{"compound": "Al3V", "space_group": "I4/mmm, #139", "system": "D0_22 structure, 0.2 at.% excess V", "method": "r2SCAN + transition-state theory with r2SCAN vibrations", "remark": "this method missed its lab check on diffusion in compounds; a lower path may exist", "diffusion activation energy Q in the c direction at 300 °C for net transport of entire formula units (not tracer diffusion) [eV]": 2.83, "log10[Df.u. (cm² s⁻¹)] for net mass transport, not tracer diffusion, at 100 °C, ∥ c": -40.6, "log10[Df.u. (cm² s⁻¹)] for net mass transport, not tracer diffusion, at 300 °C, ∥ c": -27.2, "log10[Df.u. (cm² s⁻¹)] for net mass transport, not tracer diffusion, at 400 °C, ∥ c": -23.6, "pre-exponential factor of the net-transport (non-tracer) diffusion coefficient of whole formula units along the c axis [cm²/s]": 0.004, "pressure-derived activation volume Va of the formula-unit mass-transport diffusivity (non-tracer), along [001] [atomic volumes]": 1.02}
{"compound": "ZrSi2", "space_group": "Cmcm, #63", "system": "0.2 at% Si above stoichiometry", "method": "r2SCAN + transition-state theory with r2SCAN vibrations", "remark": "this method missed its lab check on diffusion in compounds; a lower path may exist", "Arrhenius activation energy of the a-axis mass-transport diffusion coefficient of complete formula units (not a tracer coefficient) at 300 °C [eV]": 2.90, "log10 Da of whole formula units (Da in cm²/s, net transport along a, not tracer) at 100 °C": -44.6, "log10 Da of whole formula units (Da in cm²/s, net transport along a, not tracer) at 300 °C": -31.0, "log10 Da of whole formula units (Da in cm²/s, net transport along a, not tracer) at 400 °C": -27.2, "pre-exponential factor of the net-transport (non-tracer) diffusion coefficient of whole formula units along the a axis [cm²/s]": 3e-06, "activation volume of the non-tracer, net-transport diffusivity of entire formula units in the [100] direction [atomic volumes]": -0.10}
{"compound": "Ru2Al3", "space_group": "I4/mmm", "system": "0.2 at.% excess Ru", "method": "RPBE + transition-state theory with r2SCAN vibrations", "remark": "the same calculation in r2SCAN missed its lab check on diffusion in compounds; uses lower magnetic states in which it wasn't relaxed; a lower path may exist", "local Arrhenius slope −kB ∂ln D/∂(1/T) at 300 °C for net-transport, non-tracer D of whole formula units within the basal plane [eV]": 2.07, "lg(D⊥c/(cm²/s)) for net, non-tracer transport of complete formula units, T = 100 °C": -30.9, "lg(D⊥c/(cm²/s)) for net, non-tracer transport of complete formula units, T = 300 °C": -21.1, "lg(D⊥c/(cm²/s)) for net, non-tracer transport of complete formula units, T = 400 °C": -18.4}
{"compound": "Al5Mo", "space_group": "R-3c, #167", "system": "0.2 at% Al above stoichiometry", "method": "r2SCAN + transition-state theory with r2SCAN vibrations", "remark": "this method missed its lab check on diffusion in compounds; uses lower magnetic states in which it wasn't relaxed; a lower path may exist", "diffusion activation energy Q in the c direction at 300 °C for net transport of entire formula units (not tracer diffusion) [eV]": 4.85, "log10[Df.u. (cm² s⁻¹)] for net mass transport, not tracer diffusion, at 100 °C, ∥ c": -66.9, "log10[Df.u. (cm² s⁻¹)] for net mass transport, not tracer diffusion, at 300 °C, ∥ c": -44.0, "log10[Df.u. (cm² s⁻¹)] for net mass transport, not tracer diffusion, at 400 °C, ∥ c": -37.7, "pre-exponential factor of the net-transport (non-tracer) diffusion coefficient of whole formula units along the c axis [cm²/s]": 0.04, "pressure-derived activation volume Va of the formula-unit mass-transport diffusivity (non-tracer), along [001] [atomic volumes]": 1.06}